Simulation summary

P₂WO₈, N_P in a sheet, 1 of 6 replaced; HSE06; calculated widest gap in the density of states around EF: 2.931 eV; calculated ε(lowest unoccupied) − ε(highest occupied): 2.931 eV
Au3In4Sb2 in Immm, (010) surface, 4.7 Å film; r2SCAN (remark: doubtful); density of states within about 0.2 eV of the Fermi energy: 0.325 states/eV per atom
HgZnSeTe in Pm, #6, V_Te⁰ (next to 2 Hg and 2 Zn), supercell size: 24 atoms, reference: pure elements; r2SCAN; ΔEf: 1.74 eV
La2PAs in R-3m, (11-20) surface, 6.4 Å film; r2SCAN+rVV10; density of states within about 0.2 eV of the Fermi energy: 0.506 states/eV per atom